Computed values

Within DFT-r2SCAN, a substitutional phosphorus impurity at the oxygen site (PO) in monoclinic hafnium dioxide (No. 14) (charge +1, on the O site with 3 Hf at 2.04 to 2.14 Å, atom: Hf with 6 O at 2.04 to 2.23 Å and 1 P at 2.48 Å, 2.3 Å from the defect) is found to have a QTAIM atomic charge of Hf in the ground state of 2.48 e and a change in Hf Bader charge relative to the perfect crystal of -0.17 e.